NbMo$_8$ (110) (I4/mmm), film thickness 13.3 Å by r²SCAN -> specific surface energy 3.05 J/m²
BaSr$_2$Au$_3$Zn$_6$Ga$_3$ (Fmm2) by GGA-PBEsol -> formation energy from the elements -0.43 eV/atom
Zr$_2$V$_3$Al (R-3m), $\mathrm{Si_{Al}}$ center, substituted fraction x = 1/4 by r²SCAN -> substitution energy E$_{sub}$ -1.11 eV
Ag$_7$Cu$_2$ (100) (C2/m), film thickness 4.3 Å by HSE12s -> calculated electronic band gap 0.00 eV
Ga$_3$Al$_4$P$_6$As (R3m), $\mathrm{Al_{Ga}}^{0}$ center (next to 1 As and 3 P), 42-atom supercell, referenced to the pure elements by TPSS (remark: doubtful: it includes the strain energy of another functional's geometry) -> defect formation enthalpy ΔH$_f$ -0.42 eV
La2Rh4AgAs3 (C222) by v2-sregTM -> density of states within about 0.4 eV of the Fermi energy 0.560 states/eV per atom
Ni3Sn (P63/mmc), Ag substituting for Sn, 1 in 6 by r2SCAN-L (remark: doubtful: it includes the strain energy of another functional's geometry) -> substitution energy E$_{sub}$ 1.57 eV
IrPt7 (Fm-3m) by GGA-PBEsol -> density of states within about 0.4 eV of the Fermi energy 1.474 states/eV per atom
tetragonal BeAg2GeSe4 (#82), P substitutional on Se, 1/16 substitution by PET-OMat-S (machine-learned potential) -> substitution energy E$_{sub}$ 0.97 eV
Hg2SnGeAs4 (I-4) by HSE (remark: doubtful: the k-points may have missed a band edge, or a crossing of bands) -> calculated E$_{LUMO}$ − E$_{HOMO}$ 0.032 eV
InGa$_5$S$_6$ (P3m1), $\mathrm{Ge_{In}}$ center, substituted fraction x = 1/4 by HSE06+D3(BJ) -> calculated E$_{LUMO}$ − E$_{HOMO}$ 0.000 eV
CoCuInBi (Pmc21), (110) surface, 6.4 Å film by r²SCAN -> net magnetization 0.32 μB/atom
TiMo$_8$ (010) (C2/m), film thickness 8.8 Å by r²SCAN -> mean distance to the closest neighbouring atom 2.638 angstrom, film thickness t from the outermost nuclear positions 6.711 angstrom, minimum nearest-neighbour distance 2.600 angstrom
Zr$_3$Co$_2$Cu$_3$ (10-10) (P-62m), film thickness 11.3 Å by HSE -> density of states within about 0.2 eV of the Fermi energy 0.517 states/eV per atom
Ca2NCl (P63/mmc), (11-20) surface, 9.0 Å film by r²SCAN -> calculated min. direct gap 1.616 eV
HfZr$_5$AlAs$_2$ (Amm2) by r²SCAN -> formation energy from the elements -0.80 eV/atom
CaMnFeSi$_2$ (100) (I-4m2), film thickness 5.8 Å by r²SCAN -> density of states within about 0.2 eV of the Fermi energy 0.464 states/eV per atom, spin polarization around the Fermi energy -0.47 %, maximum spin magnetic moment on a single atom 3.446 μ_B
TlCdCrCl$_6$ (P312) by MACE-MPA-0 (machine-learned potential) -> bulk modulus 14 GPa
Mg$_6$AuGa (I4/mmm) by PET-MAD-S 1.6 (machine-learned potential) (remark: without LO-TO splitting) -> highest phonon wavenumber at q = 0 (without LO–TO splitting) 252 1/cm
BaGa$_2$Si$_2$ (Cmcm), $\mathrm{O_{i}}^{0}$ center, 30-atom supercell, referenced to the pure elements by vdW-DF-cx (remark: doubtful: it includes the strain energy of another functional's geometry) -> defect formation enthalpy ΔH$_f$ -3.53 eV
Zr$_6$C$_5$ (C2/m), $\mathrm{B_{C}}$ center (site 1 of 3), substituted fraction x = 1/15 by DFT-LDA -> density of states within about 0.4 eV of the Fermi energy 0.311 states/eV per atom
Ag$_2$CuAl (P4mm) by PET-MAD-S 1.6 (machine-learned potential) (remark: doubtful: it relaxed to a cell whose proportions differ from the given one's by over 8%) -> bulk modulus 97 GPa
eta-AuSn$_4$ (010) (Ccce), film thickness 5.9 Å by HSE -> E$_{vac}$ − E$_F$ 3.75 eV
Sr$_4$SnO$_6$ (R-3c), $\mathrm{Ga_{Sn}}$ center, substituted fraction x = 1/4 by PET-OMat-S (machine-learned potential) -> substitution energy E$_{sub}$ 0.75 eV